Simulation summary

| Formula | Symmetry | System | Functional | Volume [Å³/atom] |
|---|---|---|---|---|
| Sc6InN7 | R-3m | biaxial ε∥ = +1.5%, (0001) plane | PBEsol | 11.6 |
| V2Ni | Fm-3m | pressurized to 12 GPa | PET-OMat-S (machine-learned potential) | 13.5 |
| Pb4S3Te | Cm | - | PBE | 36.2 |
| CsTlTiF6 | P3m1 | - | PET-MAD-S 1.6 (machine-learned potential) | 17.2 |